First-principles data

With DFT-r2SCAN, we obtain for monoclinic Ti₄PS₅ in C2/m an ε_1 at 633 nm of 3.5 and an imaginary part of the dielectric constant at a wavelength of 633 nm of 9.8.

Calculations on orthorhombic V₆WMo₂ in Fmmm with DFT-r2SCAN yield an ε_1 at 633 nm of -1.1 and an imaginary part of the dielectric constant at a wavelength of 633 nm of 26.

With DFT-r2SCAN, we obtain for orthorhombic Y₃S₄ in Cmmm an ε_1 at 633 nm of 3.0 and an imaginary part of the dielectric constant at a wavelength of 633 nm of 0.69.

Calculations on cubic HfCuAgZn in F4̄3m with DFT-r2SCAN yield an ε_1 at 633 nm of -6.3 and an imaginary part of the dielectric constant at a wavelength of 633 nm of 12.

With DFT-r2SCAN, we obtain for monoclinic TiNb₂C₃ in C2/m an ε_1 at 633 nm of 2.7 and an imaginary part of the dielectric constant at a wavelength of 633 nm of 9.8.

With DFT-r2SCAN, we obtain for MoRh6Pd in P4/mmm an ε_1 at 633 nm of -25 and an imaginary part of the dielectric constant at a wavelength of 633 nm of 41.

Calculations on trigonal Li₃MgHg₂ in P3̄m1 with DFT-r2SCAN yield an ε_1 at 633 nm of -20 and an imaginary part of the dielectric constant at a wavelength of 633 nm of 15.

With r²SCAN+U, we obtain for K3MnRe2O9 in P-3m1 an ε_1 at 633 nm of 4.6 and an imaginary part of the dielectric constant at a wavelength of 633 nm of 0.55.

Calculations on tetragonal Sr₂MgPd₄Ga₃ in P4̄m2 with DFT-r2SCAN yield an ε_1 at 633 nm of -12 and an imaginary part of the dielectric constant at a wavelength of 633 nm of 10.

With DFT-r2SCAN, we obtain for tetragonal V₄Mo₄Cr in I4/mmm an ε_1 at 633 nm of -0.38 and an imaginary part of the dielectric constant at a wavelength of 633 nm of 30.

Calculations on trigonal PuCm₂O₆ in P3̄m1 with r²SCAN+U yield an ε_1 at 633 nm of 3.7 and an imaginary part of the dielectric constant at a wavelength of 633 nm of 4.8.

With DFT-r2SCAN, we obtain for SrIr3Ga4 in P4/mmm an ε_1 at 633 nm of -3.2 and an imaginary part of the dielectric constant at a wavelength of 633 nm of 19.

Calculations on tetragonal Sr₂Pt₃AuAs₄ in P4̄m2 with DFT-r2SCAN yield an ε_1 at 633 nm of -3.4 and an imaginary part of the dielectric constant at a wavelength of 633 nm of 9.8.

Calculations on Sr2Au4In2Ga in I4/mmm with DFT-r2SCAN yield an ε_1 at 633 nm of -11 and an imaginary part of the dielectric constant at a wavelength of 633 nm of 11.

With DFT-r2SCAN, we obtain for monoclinic Ti₄CSe₅ in C2/m an ε_1 at 633 nm of 3.5 and an imaginary part of the dielectric constant at a wavelength of 633 nm of 13.

With DFT-r2SCAN, we obtain for SrCu2GaAl in P4/nmm an ε_1 at 633 nm of -15 and an imaginary part of the dielectric constant at a wavelength of 633 nm of 12.

Calculations on tetragonal Y₂Rh₄Ga₃Ge in P4̄m2 with DFT-r2SCAN yield an ε_1 at 633 nm of -2.8 and an imaginary part of the dielectric constant at a wavelength of 633 nm of 15.

With DFT-r2SCAN, we obtain for tetragonal Sc₂CoZn in P4/mmm an ε_1 at 633 nm of 3.9 and an imaginary part of the dielectric constant at a wavelength of 633 nm of 13.

Calculations on monoclinic Sc₂Zn₃Ga₂ in C2/m with DFT-r2SCAN yield an ε_1 at 633 nm of 2.6 and an imaginary part of the dielectric constant at a wavelength of 633 nm of 20.

Calculations on tetragonal BaAuAl₂Ge in I4mm with DFT-r2SCAN yield an ε_1 at 633 nm of 11 and an imaginary part of the dielectric constant at a wavelength of 633 nm of 22.

With DFT-r2SCAN, we obtain for hexagonal LaYIn₆ in P6̄m2 an ε_1 at 633 nm of -20 and an imaginary part of the dielectric constant at a wavelength of 633 nm of 29.

Calculations on triclinic PtCuGa₂ in P1̄ with DFT-r2SCAN yield an ε_1 at 633 nm of -8.0 and an imaginary part of the dielectric constant at a wavelength of 633 nm of 18.

With DFT-r2SCAN, we obtain for orthorhombic Ca₂Pt₅Be₄ in Fmmm an ε_1 at 633 nm of -10 and an imaginary part of the dielectric constant at a wavelength of 633 nm of 15.

With r²SCAN+rVV10, we obtain for CoRuS2 in P-4m2 an ε_1 at 633 nm of 7.6 and an imaginary part of the dielectric constant at a wavelength of 633 nm of 19.